hybrid DFT (HSE06) predicts that a scandium-for-gallium substitution neighboring a gallium monovacancy in wurtzite GaN (net magnetization 2 μB (q = -1), 1 μB (q = -2)) (remark: such values missed their lab check) has a reorganisation energy λ for q = -1, starting at the q = -2 equilibrium geometry of 0.57 eV, a S_HR in charge state -1, from the geometry of charge state -2 of 14, a ħω_eff, charge state q = -1, along the -1/-2 configuration coordinate of 35 meV, a reorganisation energy λ for q = -2, starting at the q = -1 equilibrium geometry of 0.59 eV, a S_HR in charge state -2, from the geometry of charge state -1 of 13 and a ħω_eff, charge state q = -2, along the -1/-2 configuration coordinate of 38 meV.

HSE06 on r2SCAN geometries gives a Ga atom (bonded to 4 O; 1.81 Å from the defect) at an O vacancy (charge +2; the missing O was bonded to 1 Ga and 3 Zn; nearest metals Ga at 1.8 Å, Zn at 2.0 Å, Zn at 2.2 Å, Zn at 2.7 Å and In at 3.6 Å) in amorphous multicomponent oxide with In, Ga and Zn cations in a mole ratio of 2:1:2 (remark: such values missed their lab check; a learned potential made the glass) a ⁷¹Ga QCC (C_Q) of 17.8 MHz.